TaCrGe, film with its surfaces parallel to the (10-10) planes, thickness t ≈ 12 Å (ordered-cell indices), Nb substitution at the outermost Ta sites by HSE06 hybrid DFT → magnetic moment 0.39 μB per atom
VPt2S3Se3 (Cm), atomically thin sheet, 2L by rev-vdW-DF2 (remark: doubtful: the smearing may have much effect on the result) → magnetic moment 0.11 μB per atom